Computed values

NbPdGe in Pnma, (112)-oriented surface by DFT-r2SCAN -> surface energy γ 1.70 J m-2
Rb2V3O8 in P4bm by r2SCAN+U+rVV10 (remark: the magnetic order is undecided) -> net spin moment 0.08 μB per atom
La2Rh6P in Fm-3m, (311)-oriented surface by DFT-r2SCAN -> work function 3.73 eV
Y5Ir2Te2 in Cmce by DFT-r2SCAN -> bulk elastic modulus 71 GPa
Ca2HoTaO6 in P21/c by DFT-r2SCAN -> volumetric mass density 6.68 g/cm^3, energy relative to competing phases -1 meV atom⁻¹
C6H9AsO6 (arsenic triacetate) in R3c by r2SCAN+rVV10 -> rigidity modulus 4 GPa, Young's modulus 12 GPa
Bi2Te3 (bismuth telluride) in R-3m by the study of doping limits (r2SCAN+rVV10, against HSE06's band edges) -> n-type pinning energy below the CBM -0.017 eV, p-type doping limit above the VBM -0.15 eV
YTiGe in I4/mmm by r2SCAN+rVV10 -> rigidity modulus 62 GPa, Young's modulus 152 GPa
ScCoGe in Pnma by DFT-r2SCAN -> volumetric mass density 6.34 g/cm^3, energy relative to competing phases -41 meV atom⁻¹, cohesive energy 4.90 eV atom⁻¹, N(E_F) 0.29 per eV per atom
infinite-layer SrCuO2 by DFT-r2SCAN -> bulk elastic modulus 124 GPa
KSbSe2 in P-1 by an optimally tuned hybrid (PBE-based) -> SR exact-exchange weight from optimal tuning 30.0 %, ⟨r²⟩ − ⟨r⟩² of the Wannier function used for tuning 2.43 Å²
La2Cu9In3 in Pnnm, (100)-oriented surface by DFT-r2SCAN -> work function 3.74 eV